{"compound": "(NH4)2Fe(C2O4)Cl3·2H2O", "space_group": "P21/m, No. 11", "method": "r²SCAN+U+rVV10", "effective mass of holes in the b direction [mₑ]": 2.6, "hole effective mass along [100] [mₑ]": 5.5}
{"compound": "BaYAgSe2S", "space_group": "Cmcm", "method": "r²SCAN+rVV10", "hole effective mass along [100] [mₑ]": 0.39, "effective mass of holes in the b direction [mₑ]": 0.94, "c-axis hole effective mass [mₑ]": 1.3}
{"compound": "Cl7 Tl3 V2", "space_group": "Cmmm, No. 65", "method": "r²SCAN+U+rVV10", "hole effective mass along [100] [mₑ]": 6.8, "c-axis hole effective mass [mₑ]": 7.1, "effective mass of holes in the b direction [mₑ]": 8.9}
{"compound": "MgIrF6", "space_group": "R-3", "method": "r2SCAN", "hole effective mass in the ab plane [mₑ]": 16, "c-axis hole effective mass [mₑ]": 15}